{"compound": "TaAsO4", "space_group": "No. 14", "method": "r²SCAN", "ρ_calc [g cm⁻³]": 6.55, "energy above the convex hull of competing phases [meV/atom]": -5, "atomisation energy per atom [eV per atom]": 6.00}
{"compound": "Sc7GeS5", "space_group": "No. 63", "method": "r²SCAN+rVV10", "ρ_calc [g cm⁻³]": 3.80, "energy above the convex hull of competing phases [meV/atom]": 15, "atomisation energy per atom [eV per atom]": 5.61, "DOS at the Fermi level [per eV per atom]": 0.59}
{"compound": "ScCuSb (scandium copper antimonide)", "space_group": "No. 187", "method": "r²SCAN", "ρ_calc [g cm⁻³]": 6.35, "atomisation energy per atom [eV per atom]": 4.11, "DOS at the Fermi level [per eV per atom]": 0.396}
{"compound": "CsCl-type LiAu", "method": "r²SCAN", "ρ_calc [g cm⁻³]": 11.44, "energy above the convex hull of competing phases [meV/atom]": -32, "atomisation energy per atom [eV per atom]": 3.03, "DOS at the Fermi level [per eV per atom]": 0.22}
{"compound": "GaAsO4", "space_group": "No. 14", "expt.": "GaAsO4 (hexagonal, P3121): density 4.2 g/cm³", "method": "r²SCAN", "ρ_calc [g cm⁻³]": 4.83, "energy above the convex hull of competing phases [meV/atom]": 24, "atomisation energy per atom [eV per atom]": 4.47}
{"compound": "2H-NbS2", "expt.": "density 4.41 g/cm³ (hexagonal); NbS2 (phase not stated): cohesive energy 5.68 eV per atom", "method": "r²SCAN", "ρ_calc [g cm⁻³]": 4.24, "atomisation energy per atom [eV per atom]": 5.31}
{"compound": "La2Sb (lanthanum antimonide)", "space_group": "No. 139", "method": "r²SCAN+rVV10", "ρ_calc [g cm⁻³]": 7.14, "energy above the convex hull of competing phases [meV/atom]": 153, "atomisation energy per atom [eV per atom]": 4.69, "DOS at the Fermi level [per eV per atom]": 0.87}
{"compound": "LaY(BO3)2", "space_group": "Pmn21", "method": "r²SCAN", "ρ_calc [g cm⁻³]": 4.96, "energy above the convex hull of competing phases [meV/atom]": 38, "atomisation energy per atom [eV per atom]": 7.04}